Computed values

Compound; Space group; Case; Functional; Result
C6H15NO8; P21; -; r2SCAN+rVV10; "bandgap pressure coefficient α_P -11.9 meV/GPa; calculated band gap volume deformation potential 0.26 eV; calculated direct-gap volume deformation potential a_V 0.88 eV; bulk modulus (K) 21.6 GPa"
C12H10Br2Te; I41; -; r2SCAN+rVV10; "ΔE_hull 165 meV atom⁻¹; atomization energy per atom 4.86 eV atom⁻¹; ρ 2.41 g/cm^3; formation energy with SOC -0.003 eV atom⁻¹"
KCe(CO3)2; #15; -; r2SCAN+U; average electron effective mass 47.00 m_0
La4SbTe7; #115; 121Sb Mössbauer spectrum; r2SCAN+rVV10; "δ(Sb) relative to InSb -1.99 mm/s; nuclear quadrupole coupling constant of antimony 20.12 mm/s; principal EFG component V_zz at the Sb site -45.9 ×10²¹ V/m²; Sb-site field-gradient asymmetry parameter 0.00"
Co4Ni5; I4/mmm; -; r²SCAN; "principal EFG component V_zz at the Co site 1.38 ×10²¹ V/m²; Co-site field-gradient asymmetry parameter 0.21; magnitude of e²qQ/h at the Co site 14.0 MHz; position of the highest-frequency peak in the cobalt NQR spectrum 2.98 MHz"
ScTiV2O6; R3; -; r2SCAN+U; magnetization M 0.0 μ_B/atom
Sr2Pd3ZnSb4; #115; -; r²SCAN; "L* value 65; CIELAB red-green coordinate a* 5; color parameter b* -7; metric chroma C*_ab 9"
BiAsO4; #63; -; r²SCAN; "m_e* along b 0.54 m_0; electron effective mass along [100] 0.62 m_0; c-axis electron effective mass 3.2 m_0"